Calculated properties

Q: What does r²SCAN give for an O atom (neighbours Ga at 1.84 Å (which has 4 O), Ga at 1.89 Å (4 O), In at 2.25 Å (4 O), Zn at 2.44 Å (4 O); 2.61 Å from the defect) at an O vacancy holding two H (charge 0; as two H on metals; the missing O was bonded to 2 In and 1 Zn; nearest metals In at 2.1 Å, In at 2.5 Å, Zn at 2.5 Å, Zn at 2.6 Å and Zn at 3.7 Å) in low-density a-InGaZnO₄ (ρ = 4.75 g/cm³) (remark: not checked against measurements; a learned potential made the glass; with the core hole its sign may differ)?
A: The initial-state ΔBE(O 1s) vs. the O mean in the defect-free film is -0.01 eV and the O 1s binding energy shift in the initial-state approximation, relative to the same atom without the defect is -0.66 eV.